First-principles data

* NbMo [P2/m], (100) slab, 9.3 Å film: DFT (PBEsol) density of states within about 0.2 eV of the Fermi level 0.684 states/eV per atom
* SrNi₂As₂ [I4/mmm], (101) slab, 7.7 Å film: rVV10 density of states within about 0.2 eV of the Fermi level 0.560 states/eV per atom
* MoWN₂ [P-6m2], (11-20) slab, 5.7 Å film: rev-vdW-DF2 density of states within about 0.2 eV of the Fermi level 0.421 states/eV per atom
* Ta₂Se [P4/nmm]: RPBE density of states within about 0.2 eV of the Fermi level 0.556 states/eV per atom
* rutile VO₂ [P4₂/mnm], (100) slab, 11.3 Å film: DFT (PBE) density of states within about 0.2 eV of the Fermi level 0.651 states/eV per atom
* FeCoB [Fmmm], (110) slab, 3.6 Å film: DFT (PBEsol) (remark: doubtful) density of states within about 0.2 eV of the Fermi level 0.836 states/eV per atom
* YNiC₂ [Amm2], (010) slab, 6.7 Å film: DFT (PBEsol) density of states within about 0.2 eV of the Fermi level 0.519 states/eV per atom
* L12 MgAg₃ [Pm-3m], (111) slab, 7.1 Å film: DFT (PBEsol) (remark: doubtful) density of states within about 0.2 eV of the Fermi level 0.402 states/eV per atom
* Fe₂CoPt [Cmcm], (001) slab, 6.1 Å film: WC density of states within about 0.2 eV of the Fermi level 0.805 states/eV per atom, spin polarisation near the Fermi level -59.61 %, largest spin moment on one atom 3.164 μB
* Cr₂AsSb [Pmn2₁], (100) slab, 3.6 Å film: DFT-LDA density of states within about 0.2 eV of the Fermi level 0.545 states/eV per atom, spin polarisation near the Fermi level 23.21 %, largest spin moment on one atom 3.161 μB
* Cu [Fm-3m]: PW91 density of states within about 0.2 eV of the Fermi level 0.297 states/eV per atom, mean Fermi velocity 10.98 10⁵ m/s
* body-centered cubic W: WC density of states within about 0.2 eV of the Fermi level 0.467 states/eV per atom, mean Fermi velocity 8.279 10⁵ m/s
* NiCu₂Al₃, (10-10)-oriented film, about 7 Å thick ({211} on the underlying cubic axes), with Sn for the outermost Al: DFT (PBEsol) density of states within about 0.2 eV of the Fermi level 0.305 states/eV per atom
* TiRu₂Cu [P4/mmm], (110) slab, 6.5 Å film: DFT-LDA density of states within about 0.2 eV of the Fermi level 1.153 states/eV per atom
* YPtCd [I4mm], (110) slab, 5.2 Å film: DFT (PBEsol) density of states within about 0.2 eV of the Fermi level 0.797 states/eV per atom
* TaVN2 [Imm2], (100) surface, 8.6 Å film: DFT (PBE) density of states within about 0.2 eV of the Fermi level 0.662 states/eV per atom